Calculated properties

[a mean-field microkinetic model on RPBE//rev-vdW-DF2 (worse than guessing on published processes)] thermal ALD of ruthenium on the (101̄5) surface of Ru from (ethylcyclopentadienyl)(2,4-dimethylpentadienyl)ruthenium, then O₃, then H₂, doses: 10 Pa for 2 s then 100 Pa for 10 s then 100 Pa for 10 s, with 5 s purges, dmpd: 2,4-dimethylpentadienyl (remark: this model missed its lab check; every site acts as a step edge in the model; the precursor already loosens a ligand as it lands; the model has no sink for the precursor's carbon, so any that stays limits growth; no growth of Ru; that may be false, as this functional puts deposition too far uphill): net Ru atom uptake per ALD cycle at 100 °C = 0.00 atoms/nm²